Computed values

Within DFT-r2SCAN, a Cl-on-S substitution (Cl_S) (site 4 of 7) in Hf₃TaS₇Se [#156] (1-in-28 replacement) (remark: doubtful: it includes the strain energy of another functional's geometry) is found to have a substitutional energy of -0.80 eV.

Hf substituting for Sn in Ti3Sn [Pm-3m] (1 in 8) was studied in DFT-HSE06, where its substitutional energy equals 1.68 eV.

Within r²SCAN+D3(BJ)-ATM, a Sb-on-Zn substitution (Sb_Zn) (12-fold site) in Zr₃Zn₃N [#227] (1-in-12 replacement) is found to have a substitutional energy of 0.00 eV.

Within DFT-r2SCAN, As substituting for Al in RuAl2 [I4/mmm] (1 in 18) is found to have a substitutional energy of 1.65 eV.

A Cu-on-Mg substitution (Cu_Mg) (site 1 of 3) in Mg₃Sc₂SiO₈ [#8] (1-in-6 replacement) was studied in MS-B86bl (remark: doubtful: it includes the strain energy of another functional's geometry), where its substitutional energy equals 4.76 eV.

W substituting for Al in A15 Mo3Al [Pm-3n] (1 in 8) was studied in DFT-r2SCAN, where its substitutional energy equals 1.86 eV.

Within WC, a Ga-on-Co substitution (Ga_Co) in CoPtF₆ [#148] (1-in-4 replacement) (remark: doubtful: it includes the strain energy of another functional's geometry) is found to have a substitutional energy of -2.05 eV.

Ta substituting for Ti (next to 1 C) in Ti3GaC [C2/m] (1 in 18) was studied in PET-OMAD-S (machine-learned potential), where its substitutional energy equals 0.21 eV.